Computed values

- Zn2InF8 (space group P-1): r²SCAN+rVV10 modulus of rigidity (G) 18.2 GPa, Young modulus 47.8 GPa, Poisson's ratio ν 0.31, mass per unit volume 4.76 g/cm3, inverse volume compressibility 36.3 GPa, universal anisotropy index A^U 5.0
- Sc₂Ru₁₂P₇ (space group P6̄, no. 174): r²SCAN volume-specific absorption cross-section σ_abs/V of a small sphere in H₂O (400–700 nm) 11 μm²/μm³, volume-specific absorption cross-section σ_abs/V of a small sphere in H₂O (700–1350 nm) 3.6 μm²/μm³
- Am₂Se₂S (space group Cmcm, no. 63): r²SCAN+rVV10 average QTAIM atomic volume of Am 20.5 Å³, average QTAIM atomic volume of Se 30.2 Å³, average QTAIM atomic volume of S 26.7 Å³
- La4Ni3Cu (space group Pmm2): r²SCAN spectral width of the indefinite-permittivity range 0.00 eV, mean imaginary dielectric constant ε₂ due to interband transitions at wavelengths of 800 to 2500 nm 33
- La₈NiRuRh₂ (space group P2/m, no. 10): r²SCAN Fermi-level density of states 0.89 per eV per atom
- RhZn2In (space group I-4m2): r²SCAN E_f -0.29 eV atom⁻¹
- La₂Ta₃O₈S₂ (space group Pnnm, no. 58): r²SCAN E_above_hull 0.0 meV per atom, atomization energy per atom 7.12 eV atom⁻¹, mass per unit volume 7.51 g/cm3, E_form (SOC) -3.096 eV atom⁻¹
- Ca₂Pd₂Au₅In (space group P4/mbm, no. 127): r²SCAN computed band-gap energy 0.00 eV